With rev-vdW-DF2, we obtain for intralayer Nb interstitial in free-standing monolayer 2H-WSe₂ (remark: the same atoms are lower as another defect; not checked against measurements) an E^f[D^0] with bcc Nb as the Nb reservoir of 4.66 eV.
Calculations on In on S's site in free-standing monolayer 1T-HfS2 with r2SCAN+rVV10 (remark: depends on the cell's size; not checked against measurements) yield an E_f (q = 0) vs. solid In and α-S of 4.17 eV.
Calculations on Si on Mo's site beside a vacancy of S in free-standing monolayer 2H-MoS2 with r2SCAN+rVV10 (remark: not checked against measurements) yield a formation energy when neutral (from diamond-structure Si, bcc Mo and α-S) of 5.21 eV.
Calculations on O on Te's site beside O on Te's site in the same plane in free-standing monolayer 2H-MoTe2 with r2SCAN+rVV10 (remark: not checked against measurements) yield an E_f(q = 0), O₂ gas and solid Te references of -3.55 eV.
Calculations on Zr adatom on free-standing monolayer h-BN with HSE (remark: not checked against measurements) yield a neutral-defect formation energy with μ_Zr from hcp Zr of 5.01 eV.
Calculations on Nb_Pd point defect in a free-standing Cairo-pentagonal PdSe₂ monolayer with rev-vdW-DF2 (remark: a lower bound, as the guest's own compounds aren't counted; not checked against measurements) yield a ΔEf, neutral charge state, Se-rich, Nb supplied by bcc Nb of 0.10 eV and a ΔEf, neutral charge state, Pd-rich, Nb supplied by bcc Nb of 0.48 eV.
Calculations on Co on Zr's site in free-standing monolayer 1T-ZrS2 with rev-vdW-DF2 (remark: not checked against measurements) yield a formation energy when neutral (from hcp Co and hcp Zr) of 5.42 eV.
With HSE, we obtain for B interstitial inside the layer of free-standing monolayer 1T-SnS₂ (remark: depends on the cell's size; not checked against measurements) a neutral-defect formation energy with μ_B from α-B of 1.25 eV.
Calculations on single Si adatom on a freestanding 1T-PtSe₂ monolayer with r2SCAN+rVV10 (remark: depends on the cell's size; the same atoms are lower as another defect; not checked against measurements) yield a formation energy when neutral (from diamond-structure Si) of 1.23 eV.
With rev-vdW-DF2, we obtain for Zr on Mo's site beside an adatom of H in free-standing monolayer 2H-MoSe2 (remark: the same atoms are lower as another defect; a lower bound, as the guest's own compounds aren't counted; not checked against measurements) a formation energy in the neutral charge state (Mo-rich limit, μ_Zr from hcp Zr, μ_H from H₂ gas) of -0.16 eV and a formation energy in the neutral charge state (Se-rich limit, μ_Zr from hcp Zr, μ_H from H₂ gas) of -2.00 eV.
Calculations on Janus 2H WSSe monolayer (no substrate) with substitutional Ti_W with HSE (remark: not checked against measurements) yield an E^f[D^0] with hcp Ti and bcc W as reservoirs of -0.51 eV.
With rev-vdW-DF2, we obtain for Al adatom (on S face) on free-standing Janus 2H-MoSSe monolayer (remark: depends on the cell's size; a carrier spreads over the cell; not checked against measurements) a neutral defect formation energy referenced to fcc Al of 1.53 eV.
Calculations on an adatom of Ni on free-standing monolayer WS2 (2H) under 2% biaxial tension with rev-vdW-DF2 (remark: not checked against measurements) yield a neutral defect formation energy referenced to fcc Ni of 1.63 eV.
With HSE, we obtain for OH on Se's site in free-standing monolayer GeSe (puckered) (remark: a lower bound, as the guest's own compounds aren't counted; not checked against measurements) a formation energy of the neutral defect under Ge-rich conditions, with O from O₂ gas and H from H₂ gas of -0.96 eV and a formation energy of the neutral defect under Se-rich conditions, with O from O₂ gas and H from H₂ gas of -0.60 eV.